formula, space group, functional, remark, ΔH_f [eV/atom]
V2CuRuNi2Ga2, C222, DFT (LDA), doubtful: it includes the strain energy of another functional's geometry, -0.26
PbGe5Si2, P3m1, hybrid DFT (HSE06), doubtful: it includes the strain energy of another functional's geometry, 0.15
BaSr2CaS4, P2/m, DFT (r2SCAN), -, -2.43
Ti2Ni3Pd3, C222, DFT (LDA), -, -0.52
Nb2Si, P-62m, r2SCAN-L, -, -0.48
Ag2MnPbS4, I-42m, DFT (PBEsol), -, -0.27
Ti4SeS, P-6m2, revTPSS, -, -0.91
ZnHfN2, P3m1, DFT (LDA), -, -1.32
Ag3Sc2Au2Zn, P-4m2, hybrid DFT (HSE06), -, -0.40
Ba4Zn2Bi3P, Cm, hybrid DFT (HSE06), -, -0.92
V4CN, C2/m, revTPSS, doubtful: it includes the strain energy of another functional's geometry, -0.75
Gd2Ru3Pt, R-3m, hybrid DFT (HSE06), -, -0.53